Calculated properties

RPBE on rescaled r²SCAN geometries gives a neutral cobalt monovacancy (V$_\text{Co}$) in cubic CoSi$_{2}$ [#225] (Co chemical potential set to that of the pure element) (remark: not checked against measurements) a defect formation energy of 2.1 eV.